First-principles data

formula, symmetry, case, theory, remark, result
La2PtPd (11-20) surface, #166, 8.4 Å film, r²SCAN, -, mean distance to the nearest neighbour 2.869 Å; distance between the film's outermost nuclei 6.461 Å; shortest distance between two atoms 2.841 Å
ZrPd14Au, #123, "V(Pd)^{0} (site 1 of 5), 32-atom cell", PBEsol, -, density of states within about 0.4 eV of the Fermi level 1.161 states/eV per atom
Fe2CoPt3, #123, "Pd(Pt) (site 3 of 4), 8.33% Pd", optPBE-vdW, -, density of states within about 0.4 eV of the Fermi level 0.936 states/eV per atom; spin polarisation near the Fermi level -42.86 %; net spin moment of the cell 34.05 μB; largest spin moment on one atom 2.834 μB
Hf3Nb3Pd4Al6, #38, -, rev-vdW-DF2, -, density of states within about 0.4 eV of the Fermi level 0.590 states/eV per atom
CaMgYZn, #216, "Cu(Zn), 1 in 8", AM05, doubtful: it includes the strain energy of another functional's geometry, substitution energy 0.62 eV
CaPb2Br6, #12, "atomically thin sheet, 2 layers", LDA, -, cleavage energy 0.19 J/m²
Cd4Al3GaAs4S4, R3m, -, HSE06, -, density 4.452 g/cm³; mean distance to the nearest neighbour 2.406 Å; lattice constant a 8.126 Å; lattice constant c 20.12 Å; mean distance from Ga to its 4 nearest neighbours 2.436 Å; mean distance from Al to its 4 nearest neighbours 2.422 Å
Hf4NbS10, #12, "Sb(S) (site 3 of 5), 1 in 30", HSE06+D3(BJ), "doubtful: the cells may differ in a second way, such as a distortion that only some of them made, so their differences needn't come from the stated change", substitution energy 2.44 eV
Nb3Pd2Al3, P-62m, -, r²SCAN, -, lattice constant a 7.379 Å; lattice constant c 2.861 Å; density 7.046 g/cm³; mean distance to the nearest neighbour 2.761 Å; mean distance from Nb to its 12 nearest neighbours 2.856 Å
Mg2Sn2GeO8 (100) surface, #12, 15.0 Å film, MACE-MPA-0 (machine-learned potential), -, surface energy 0.76 J/m²
W3MoS6Te2, #187, "Mo(W)^{0} (next to 6 Te), 36-atom cell", PBEsol+DMFT, -, largest lasting moment of a d shell in the paramagnet 0.026 μB; largest instantaneous moment of a d shell 1.748 μB
YPt2Ni3, #191, -, HSE06, "doubtful: the run may have ended in a false, metastable or unconverged electronic or spin state", net magnetic moment 0.40 μB per atom